| crystal | space group | functional | result |
|---|---|---|---|
| barium nickel molybdenum oxide (BaNiMo2O8) | R-3, No. 148 | r²SCAN+U shifted to the HSE06 gap | n_⊥c (λ = 589 nm) 2.13; refractive index at 589 nm for light polarized along c 2.06 |
| Cs-K-Cd-Pb compound CsK3Cd2Pb2 | Pm, No. 6 | r²SCAN | energy above the hull (EAH) 12 meV/atom; cohesive energy (E_coh) 1.64 eV/atom; theoretical density 4.47 g/cm³; SOC-corrected formation energy -0.282 eV/atom |
| cerium uranium sulfide (Ce2US5) | Pnma, No. 62 | r²SCAN | valence band edge splitting ΔE_v between spin channels 1.10 eV; CBM offset between the two spin channels 0.50 eV |
| Ca3Fe4Ge4 | I-43m | r²SCAN | formation energy per atom -0.34 eV/atom |
| Na3MnSiO4(CO3) | P2_1/m, No. 11 | r²SCAN+U shifted to the HSE06 gap | refractive index n at 22° from [100] (λ = 589 nm) 1.63; refractive index n along [010] at λ = 589 nm 1.72; principal index of refraction at λ = 589 nm with vibration direction 22° from c 1.75 |
| Sc2Zr4Ga3N3 | C2/c | r²SCAN | n(Sc 3d) per atom summed over filled states 1.7; mean energy of the filled scandium 3d states measured from the Fermi level -2.48 eV; n(Zr 4d) per atom summed over filled states 2.7; mean energy of the filled zirconium 4d states measured from the Fermi level -2.76 eV; n(Ga 4s) per atom summed over filled states 1.2; mean energy of the filled gallium 4s states measured from the Fermi level -5.96 eV |
| tantalum tin boride (Ta2SnB) | P6_3/mmc, No. 194 | r²SCAN | absorption cross section per unit volume of a small sphere in water from 400 to 700 nm 13 μm²/μm³; absorption cross section per unit volume of a small sphere in water from 700 to 1350 nm 6.2 μm²/μm³ |
| CsNa(SH)2 | I4/m, No. 87 | r²SCAN | atomic volume 23.4 A^3/atom |